Calculated properties

r²SCAN + SOC predicts that Nb₇B₄C₄ (space group No. 71) (r²SCAN geometry, a < b < c setting) has a mean Fermi velocity vF of 5.84 ×10⁵ m/s.